Computed values

Within HSE06 hybrid DFT, an O atom (bonded to 1 Zn at 1.98 Å, 1 Hf at 2.01 Å and 1 In at 2.11 Å; 6.5 Å from the defect's centre; 0.7 Å into the amorphous In3GaZn2O8 from the interface) at an O vacancy with added 2 H (charge +4; 0.3 Å into the amorphous In3GaZn2O8 from the interface) in a stack of bilayer of a-HfO₂ on top of a-In₃GaZn₂O₈ (remark: one small model of the interface; includes a wider rearrangement of the stack; the passivant doesn't stay bonded at the defect) is found to have a ground-state intrinsic atomic orbital (IAO) charge on the oxygen atom of -0.95 e.

Within HSE06 hybrid DFT, an O atom (bonded to 2 Al at 1.75 to 1.76 Å and 1 Hf at 2.11 Å; 2.4 Å from the defect's centre; 0.9 Å into the amorphous Al2O3 from the interface) at interstitial H (charge -1; 0.2 Å into the amorphous HfO2 from the interface) in a stack of amorphous HfO2 on amorphous Al2O3 (remark: one small model of the interface; includes a wider rearrangement of the stack) is found to have a ground-state intrinsic atomic orbital (IAO) charge on the oxygen atom of -0.85 e.

An O atom (bonded to 2 Si at 1.63 to 1.72 Å with an angle of 135°; 2.9 Å from the defect's centre; 0.5 Å into the Si from the interface) at a Si vacancy (charge -2; 2.1 Å into the Si from the interface) in a stack of SiO₂-on-Si(001) system compressed by 1.5% along both in-plane axes was studied in HSE06 hybrid DFT (remark: one small model of the interface), where its ground-state intrinsic atomic orbital (IAO) charge on the oxygen atom equals -0.90 e.

An O atom (bonded to 1 Si at 1.61 Å and 1 As at 1.83 Å with an angle of 114°; bonded to the added As; 3.0 Å into the amorphous SiO2 from the interface at the Si face (0001) of 4H-SiC) at a Si dangling bond (backed by three O) with As in place of the Si (charge 0; 4.7 Å into the amorphous SiO2 from the interface at the Si face (0001) of 4H-SiC) in a stack of SiO2 on the polar faces of 4H-SiC was studied in HSE06 hybrid DFT (remark: one small model of the interface), where its ground-state intrinsic atomic orbital (IAO) charge on the oxygen atom equals -0.87 e.

An O atom (bonded to 1 H at 1.01 Å, 1 Zn at 2.09 Å and 2 In at 2.14 to 2.21 Å; bonded to the added H; 2.3 Å into the amorphous InGaZnO4 from the interface) at a Ga vacancy with added 2 H (charge -1; 2.4 Å into the amorphous InGaZnO4 from the interface) in a stack of bilayer of a-SiO₂ on top of a-InGaZnO₄ was studied in HSE06 hybrid DFT (remark: one small model of the interface; includes a wider rearrangement of the stack; atoms move off their sites), where its ground-state intrinsic atomic orbital (IAO) charge on the oxygen atom equals -0.85 e.

Within HSE06 hybrid DFT, an O atom (bonded to 1 O at 1.45 Å, 1 Zn at 2.06 Å and 2 In at 2.24 to 2.27 Å; 3.5 Å from the defect's centre; 5.2 Å into the amorphous InGaZn4O7 from the interface) at interstitial O (charge 0; 2.5 Å into the amorphous InGaZn4O7 from the interface) in a stack of bilayer of a-Al₂O₃ on top of a-InGaZn₄O₇ (remark: one small model of the interface; includes a wider rearrangement of the stack; atoms move off their sites) is found to have a ground-state intrinsic atomic orbital (IAO) charge on the oxygen atom of -0.54 e.

Within HSE06 hybrid DFT, an O atom (bonded to 3 Al at 1.74 to 1.85 Å; 4.5 Å from the defect's centre; 5.3 Å into the amorphous Al2O3 from the interface) at an O vacancy (charge 0; 3.7 Å into the amorphous Al2O3 from the interface) in a stack of amorphous Al2O3 on amorphous SiO2 (remark: one small model of the interface) is found to have a ground-state intrinsic atomic orbital (IAO) charge on the oxygen atom of -0.90 e.

Within HSE06 hybrid DFT, an O atom (bonded to 2 Si at 1.59 to 1.67 Å with an angle of 138°; 1.6 Å from the defect's centre; 0.1 Å into the Si from the Si/SiO2 interface at the channel's lower face) at a Si dangling bond (backed by two Si and one O) (charge +1; 1.0 Å into the Si from the Si/SiO2 interface at the channel's lower face) in a stack of ZrO₂/SiO₂ gate stack on Si(001) (remark: one small model of the interface) is found to have a ground-state intrinsic atomic orbital (IAO) charge on the oxygen atom of -0.86 e.